Simulation summary

Q: What does TASK give for the (112̄0) surface plane of Sn₂PbS₃ [No. 164] (slab thickness = 4.1 Å)?
A: The electron affinity is 2.5 eV.

Q: What does MS0 give for a neutral Zn interstitial in Mg3Y3AgCuZn [P-6] (27-atom cell) (remark: doubtful: a label or description may not fit the structure that was computed)?
A: The DOS near E_F (about ±0.4 eV) is 0.698 states/eV per atom.

Task: estimate the MACE-MPA-0 (machine-learned potential) result for RuHfPb₂O₆ [No. 87].
Answer: minimum optical phonon frequency ω_min at the Γ point (imaginary modes negative) -43.57 cm-1

Task: estimate the HSE06 hybrid DFT result for a (101) slab of Co₂Sr₃O₄Cl₂ (≈8 Å thick, Co → Ni substitution at the outermost Co sites) (remark: doubtful: the run may have ended in a false, metastable or unconverged electronic or spin state).
Answer: calculated E_gap 0.0 eV

Task: estimate the DFT-LDA result for the point defect Sc_Ru× in RuScK₂O₆ [No. 225] (40-atom simulation cell, with respect to the elemental phases) (remark: doubtful: it includes the strain energy of another functional's geometry).
Answer: defect formation enthalpy ΔH_f -1.2 eV

Q: What does DFT (PBEsol) give for the (101) surface plane of FeMo₂Ta₃ [No. 123] (slab thickness = 9.0 Å)?
A: The γ_surf is 3.2 J m⁻².

Task: estimate the r2SCAN meta-GGA result for Sr substituting for K in Rb4K2Fe2O5 [Cm] (1 in 4) (remark: doubtful: the moment doesn't fit the electron count, so bands are partly filled on this k-mesh).
Answer: total spin magnetic moment of the cell 0.608 Bohr magnetons and largest atomic spin magnetic moment 3.427 Bohr magnetons

Task: estimate the HSE06 hybrid DFT result for the (110) surface plane of NiPd₅ [No. 123] (slab thickness = 7.7 Å) (remark: doubtful: it includes the strain energy of another functional's geometry).
Answer: γ_surf 1.4 J m⁻²